Calculated properties

Formula & Space group & Theory & Remark & Result \\
\hline
Cs$_{3}$TbDy$_{2}$Se$_{6}$ & C2/m & HSE06 & 4f levels left out & calculated minimum direct energy gap 3.03 eV \\
CuNi$_{2}$IrO$_{6}$ & R3 & r²SCAN+U & - & elastic tensor component C$_{11}$ 294 GPa; elastic tensor component C$_{12}$ 151 GPa; elastic tensor component C$_{13}$ 131 GPa; elastic tensor component C$_{33}$ 260 GPa; elastic tensor component C$_{44}$ 75.7 GPa; elastic tensor component C$_{14}$ 10.1 GPa \\
δ-zirconium dihydride & Fm-3m & r2SCAN & - & Drude plasma energy ħΩ_p 3.25 eV; rms electron group velocity at E$_{F}$ 2.59 ×10⁵ m/s; bulk resistivity × electron mean free path 13.5 ×10⁻¹⁶ Ω m² \\
Cu$_{2}$CdSnSe$_{3}$S & Cm & HSE06 & - & calculated minimum direct energy gap 0.74 eV; calculated band gap with SOC 0.68 eV; calculated direct gap E$_{g}$,dir with spin-orbit coupling included 0.68 eV \\
CaUNbO$_{6}$ & P-31c & r²SCAN+U & - & hole effective mass along [001] 42 m_0 \\
Li$_{6}$AsS$_{5}$At & P1 & r2SCAN & - & arsenic 4s occupation number per atom 1.4; As 4s-band center vs. VBM (occupied states) -12.71 eV; arsenic 4p occupation number per atom 2.7; sulfur 3p occupation number per atom 5.0; S 3p-band center vs. VBM (occupied states) -1.56 eV; astatine 6p occupation number per atom 5.6 \\
Sr$_{11}$In$_{7}$ & Fm-3m & r2SCAN & - & mean atoms-in-molecules (AIM) charge on Sr 1.19 e; mean atoms-in-molecules (AIM) charge on In -1.87 e \\
Sr$_{4}$RhPd & C2/c & r2SCAN & - & bulk elastic modulus 28 GPa \\